{"compound": "Mn3Co2Ni7", "space_group": "No. 47", "system": "at a pressure of 4 GPa", "method": "DFT-r2SCAN", "DOS near E_F (about ±0.4 eV) [states/eV per atom]": 0.721, "spin polarisation near the Fermi level [%]": -32.01, "maximum local spin moment [μ_B]": 3.448}
{"compound": "ordered Cd0.5Zn0.5Te", "space_group": "No. 39", "method": "vdW-DF-C09", "remark": "doubtful: it includes the strain energy of another functional's geometry", "ΔH_f [eV atom⁻¹]": -0.23}
{"compound": "SrK6F8", "space_group": "No. 148", "method": "DFT-r2SCAN", "calculated bandgap energy [eV]": 6.18}
{"compound": "ZnTaNi2", "space_group": "P4/mmm", "method": "PET-OMat-S (machine-learned potential)", "ΔH_f [eV atom⁻¹]": -0.23}
{"compound": "Cs2SbF6", "space_group": "No. 225", "method": "DFT-PBEsol", "remark": "doubtful: a missing or small moment may come from starting with too little spin, or none", "calculated bandgap energy [eV]": 0.00}
{"compound": "Nb3W4Mo", "space_group": "I4/mmm", "system": "at 2.5 GPa", "method": "DFT-r2SCAN", "DOS near E_F (about ±0.4 eV) [states/eV per atom]": 0.506}
{"compound": "paramontroseite vanadium dioxide", "system": "+1% strain applied along the [001] axis", "method": "DFT-r2SCAN", "longest O–neighbour distance in the first coordination sphere [Å]": 2.088, "average transverse strain [%]": -0.315}
{"compound": "La3Au2", "space_group": "No. 167", "method": "AM05", "calculated bandgap energy [eV]": 0.00}
{"compound": "silver gallium sulfide (AgGaS2)", "space_group": "No. 156", "system": "-1.5% strain applied along the [11-20] axis", "method": "DFT (LDA)", "remark": "doubtful: the cells may differ in a second way, such as a distortion that only some of them made, so their differences needn't come from the stated change", "average electron effective mass [m₀]": 0.28}
{"compound": "Cu2InGa4", "space_group": "No. 12", "system": "biaxially strained by -3% in the (100) plane", "method": "DFT-r2SCAN", "mean atomic volume [A^3/atom]": 16.7}
{"compound": "MgAl2Se4", "space_group": "Aem2", "method": "DFT (LDA)", "direction-averaged hole mass m_h (harmonic mean) [m₀]": 1.302}
{"compound": "BaMn2PSb", "space_group": "No. 107", "method": "DFT-r2SCAN", "magnetic moment [μB per atom]": 0.88}